First-principles data

| Compound | Space group | Case | Theory | Remark | Result |
|---|---|---|---|---|---|
| GaAl3P2As2 | P3m1 | (11-20) surface, 7.9 Å film | r²SCAN+rVV10 | - | valence band maximum below the vacuum level 5.81 eV |
| Sn$_{5}$Se$_{5}$S | C2/m, #12 | - | HSE06 hybrid DFT | doubtful: it includes the strain energy of another functional's geometry | ΔH$_{f}$ -0.34 eV/atom |
| (0 1 0)-oriented VRh$_{5}$ surface | Cmmm, #65 | 22.5 Å thick film | v2-sregTM | - | electron work function 4.78 eV |
| (1 0 0)-oriented EuPdGe$_{3}$ surface | I4mm, #107 | 4.4 Å thick film | SevenNet-0 (machine-learned potential) | - | specific surface energy 0.54 J/m^2 |
| HfSeTe | Cm, #8 | neutral Hf on the Te site ($\mathrm{Hf_{Te}}$) (site 3 of 3), 27-site supercell | r²SCAN+D3(BJ) | - | electronic DOS in a window of about ±0.4 eV centered on the Fermi energy 0.394 states/eV per atom |
| MnP-type PdSi | Pnma, #62 | As substituting for Pd ($\mathrm{As_{Pd}}$), 1 out of 16 | r2SCAN meta-GGA | - | a-axis length 5.546 angstrom; cell length b 3.501 angstrom; c-axis lattice parameter 6.217 angstrom; average of the 10 shortest interatomic distances from the doping site 2.819 angstrom; ΔV$_{atom}$/V$_{atom}$ 2.249 % |
| (1 0 0)-oriented LaRuGe surface | P4/nmm, #129 | 17.2 Å thick film | HSE06 hybrid DFT | - | electron work function 3.23 eV |
| TiMo3S2Se6 | P3m1 | Bi substituting for Mo (site 2 of 3), 1 in 12 | r2SCAN meta-GGA | - | electronic DOS in a window of about ±0.4 eV centered on the Fermi energy 0.264 states/eV per atom |
| Sr2ZrTaO6 | P-1 | neutral O vacancy (site 1 of 3), 30-atom cell | r2SCAN meta-GGA | - | mean outward relaxation of the nearest neighbours around the defect -0.143 angstrom; maximum displacement of a host atom from its unrelaxed position 0.250 angstrom |
| Hf$_{4}$AlP | P4/mcc, #124 | - | r²SCAN+SOC | doubtful: it includes the strain energy of another functional's geometry | ΔH$_{f}$ -0.71 eV/atom |
| Ta3Mo | - | (100) film, about 9 Å thick ({110} on the underlying cubic axes), with W for the outermost Mo | HSE06 hybrid DFT | - | electronic DOS in a window of about ±0.2 eV centered on the Fermi energy 0.739 states/eV per atom |
| Cs$_{2}$AgBiI$_{2}$Br$_{4}$ | I4/mmm, #139 | - | r2SCAN meta-GGA | - | average electron effective mass 0.27 m₀ |
| ScAgSe2 | P-3m1 | (10-10) surface, 6.7 Å film | LAK | - | valence band maximum below the vacuum level 5.76 eV |
| W3Mo | I4/mmm | (100) surface, 4.5 Å film | DFT (PBEsol) | - | electron work function 4.59 eV |
| ordered Sc$_{2}$S$_{0.5}$Se$_{2.5}$ | C2/m, #12 | neutral S on the Se site ($\mathrm{S_{Se}}$) (site 1 of 3), 30-site supercell | r²SCAN+rVV10+SOC | - | electronic DOS in a window of about ±0.4 eV centered on the Fermi energy 0.114 states/eV per atom |
| (1 0 0)-oriented Sc$_{4}$FeCo$_{3}$ surface | I4/mmm, #139 | 6.5 Å thick film | DFT (PBEsol) | - | magnetization M 0.22 μ_B/atom |